transition-state theory on r2SCAN+rVV10 predicts that tricarbonyl(trimethylenemethane)ruthenium adsorbed on a full inhibitor layer of benzoic acid (bound by PhCOOH + OH* → C7H5O2* + H2O; 0.7 per nm²) on methylated amorphous SiO2 (a model of SiOCH), with 2.8 Si-CH3 and 1.4 OH per nm² (1.45 nm² cell) (remark: not checked against measurements; one patch of a glass that a learned potential made; the slab may have a lower form; with estimated vibrations) has a Arrhenius activation energy of molecular desorption (250 °C) of 0.49 eV, a log10 of the prefactor of molecular desorption in s⁻¹ (250 °C) of 17.6, a log10 of the rate constant of molecular desorption in s⁻¹ (150 °C) of 11.7 and a log10 of the rate constant of molecular desorption in s⁻¹ (250 °C) of 12.9. transition-state theory on HSE06-D3(BJ)//r2SCAN+rVV10 predicts that tetrakis(dimethylamido)hafnium adsorbed on a full inhibitor layer of 2,2,6,6-tetramethyl-3,5-heptanedione (enol) (bound by Hthd + NH2* → C11H19O2* + NH3; 1.7 per nm²), less one molecule per cell, on amorphous Si3N4 with 4.3 NH2 and 4.3 NH per 100 Å² of surface (surface cell area 1.16 nm²) (remark: not checked against measurements; one patch of a glass that a learned potential made; the reference layer relaxed to a lower form; the slab has a lower form; with estimated vibrations) has a Arrhenius activation energy of molecular desorption (250 °C) of 1.02 eV, a log10 of the rate constant of molecular desorption in s⁻¹ (150 °C) of 6.9, a log10 of the rate constant of molecular desorption in s⁻¹ (250 °C) of 9.3 and a log10 of the rate constant of molecular desorption in s⁻¹ (350 °C) of 10.8. transition-state theory on optB88-vdW//r2SCAN+rVV10 predicts that HfCl4 adsorbed on a full inhibitor layer of 1-hexene (bound by BuCHCH2 → C6H11* + ½ H2; 3.4 per nm²) on clean (110) facet of W (surface cell area 1.48 nm²) (remark: not checked against measurements; with estimated vibrations) has a Arrhenius activation energy of molecular desorption (250 °C) of 0.55 eV, a log10 of the rate constant of molecular desorption in s⁻¹ (150 °C) of 9.9, a log10 of the rate constant of molecular desorption in s⁻¹ (250 °C) of 11.2 and a log10 of the rate constant of molecular desorption in s⁻¹ (350 °C) of 12.0. transition-state theory on optB88-vdW//r2SCAN+rVV10 gives (cyclopentadienyl)tris(dimethylamido)hafnium adsorbed on a full inhibitor layer of 2,2,6,6-tetramethyl-3,5-heptanedione (enol) (bound by Hthd → C11H19O2* + ½ H2; 1.9 per nm²), less one molecule per cell, on clean (0001) facet of Ru (surface cell area 1.57 nm²) (remark: not checked against measurements; with estimated vibrations) a Arrhenius activation energy of molecular desorption (250 °C) of 2.17 eV, a log10 of the rate constant of molecular desorption in s⁻¹ (150 °C) of -2.0, a log10 of the rate constant of molecular desorption in s⁻¹ (250 °C) of 3.0 and a log10 of the rate constant of molecular desorption in s⁻¹ (350 °C) of 6.3.